Computed values

BiSbSSe2 (space group Pm) | LDA | shear modulus (Hill average): 29.15 GPa | Young's modulus (Hill average): 72.53 GPa | highest zone-centre vibration of the computed cell: 243.8 cm⁻¹ | Poisson's ratio (Hill average): 0.244
Cd3Zn2Te5 (cadmium zinc telluride) (space group I-4m2) | bond-order (force field) | shear modulus (Hill average): 19.79 GPa | Young's modulus (Hill average): 51.69 GPa | elastic constant C11: 69.52 GPa | elastic constant C12: 28.11 GPa | elastic constant C13: 35.72 GPa | elastic constant C33: 60.78 GPa
Pt-Ag-Zn compound Pt4AgZn5 (space group P4/mmm) | PET-OMAD-S (machine-learned potential) | shear modulus (Hill average): 57.90 GPa | Young's modulus (Hill average): 155.0 GPa | elastic constant C11: 263.9 GPa | elastic constant C12: 99.18 GPa | elastic constant C13: 134.9 GPa | elastic constant C33: 184.3 GPa
LiCu2TaSe2S2 (space group P2) | SevenNet-0 (machine-learned potential) | shear modulus (Hill average): 11.24 GPa | Young's modulus (Hill average): 28.59 GPa | highest zone-centre vibration of the computed cell: 388.7 cm⁻¹ | energy of mixing from LiCu2TaSe4 and LiCu2TaS4 in the P-42m structure: -3.122 meV/atom | Poisson's ratio (Hill average): 0.271 | longitudinal speed of sound in a polycrystal: 2.808 km/s